First-principles data

formula & system & functional & remark & result \\
\hline
Ga-Zn-O in the amorphous phase (Ga:Zn at. ratio 5:1) & Ga atom (bonded to 4 O; 3.61 Å from the defect) at an O vacancy (charge +2; the missing O was bonded to 2 Ga and 1 Zn; nearest metals Zn at 2.1 Å, Ga at 2.4 Å, Ga at 2.6 Å, Ga at 2.9 Å and Ga at 3.2 Å) & HSE06 on r2SCAN geometries & such values missed their lab check; a learned potential made the glass & ⁷¹Ga quadrupole coupling constant (C_Q) 6.8 MHz \\
amorphous In-Ga oxide (In:Ga = 1:1) & Ga atom (bonded to 5 O at 1.87 to 2.05 Å), defect-free, quenched sample 6 & LAK on r2SCAN geometries & such values missed their lab check; a learned potential made the glass & ⁷¹Ga quadrupole coupling constant (C_Q) 17.5 MHz \\
amorphous 1:3:6 indium-gallium-zinc oxide & Ga atom (bonded to 4 O; 3.11 Å from the defect) at an O vacancy (charge +2; the missing O was bonded to 1 Ga and 3 Zn; nearest metals Zn at 2.2 Å, Ga at 2.3 Å, Zn at 2.5 Å, Zn at 2.6 Å and Ga at 3.1 Å) & LAK on r2SCAN geometries & such values missed their lab check; a learned potential made the glass; includes a lasting rearrangement of the glass & ⁷¹Ga quadrupole coupling constant (C_Q) -18.0 MHz \\
Ga-Zn-O in the amorphous phase (Ga:Zn at. ratio 2:1) & Ga atom (bonded to 5 O; to 4 O without the defect; 3.95 Å from the defect) at an O vacancy (charge +2; the missing O was bonded to 2 Ga and 1 Zn; nearest metals Zn at 2.2 Å, Ga at 2.9 Å, Ga at 3.4 Å, Ga at 3.4 Å and Zn at 3.4 Å) & HSE06 on r2SCAN geometries & such values missed their lab check; a learned potential made the glass; includes a lasting rearrangement of the glass & ⁷¹Ga quadrupole coupling constant (C_Q) -16.9 MHz \\
amorphous Ga-Zn oxide (Ga:Zn = 1:1) & Ga atom (bonded to 4 O; 2.56 Å from the defect) at an O vacancy holding two H (charge +2; as one H on metal and a hydroxyl; the missing O was bonded to 2 Ga and 1 Zn; nearest metals Ga at 1.9 Å, Ga at 1.9 Å, Ga at 3.5 Å, Zn at 3.8 Å and Ga at 3.8 Å) & DFT-r2SCAN & such values missed their lab check; a learned potential made the glass; includes a lasting rearrangement of the glass & ⁷¹Ga quadrupole coupling constant (C_Q) -27.5 MHz; quadrupolar asymmetry parameter η_Q 0.69 \\
amorphous 1:4:1 indium-gallium-zinc oxide & Ga atom (bonded to 4 O; 2.46 Å from the defect) at interstitial H (charge +1; as a hydroxyl; nearest metals Zn at 2.4 Å, Ga at 2.5 Å, Ga at 2.5 Å, In at 2.7 Å and In at 2.8 Å) & LAK on r2SCAN geometries & such values missed their lab check; a learned potential made the glass & ⁷¹Ga quadrupole coupling constant (C_Q) 26.6 MHz \\
In-Ga-O in the amorphous phase (In:Ga at. ratio 2:1) & Ga atom (bonded to 5 O; 3.82 Å from the defect) at an O vacancy (charge 0; the missing O was bonded to 2 In and 1 Ga; nearest metals Ga at 1.6 Å, In at 2.0 Å, In at 2.6 Å, In at 3.1 Å and In at 3.4 Å) & LAK on r2SCAN geometries & such values missed their lab check; a learned potential made the glass & ⁷¹Ga quadrupole coupling constant (C_Q) -9.9 MHz \\
amorphous 2:3:1 indium-gallium-zinc oxide & Ga atom (bonded to 4 O at 1.83 to 1.86 Å) (the 2nd highest in coupling of 3 such), defect-free quenched configuration #7 & LAK on r2SCAN geometries & such values missed their lab check; a learned potential made the glass & ⁷¹Ga quadrupole coupling constant (C_Q) 11.8 MHz \\